DFT results

formula & functional & remark & log10 of the high-pressure rate constant in s⁻¹ (200 °C) & log10 of the high-pressure rate constant in s⁻¹ (300 °C) & log10 of the high-pressure rate constant in s⁻¹ (400 °C) \\
\hline
gas-phase reaction SiH3Ph → SiH2 + C6H6 & transition-state theory on r²SCAN-D4//PBE0-D3(BJ) & not checked against measurements & -15.2 & -10.1 & -6.6 \\
gas-phase reaction GaMe2(NiPr2) → GaHMe2 + iPrN=CMe2 & transition-state theory on PBE0-D3(BJ) & not checked against measurements & -1.6 & 1.0 & 2.9 \\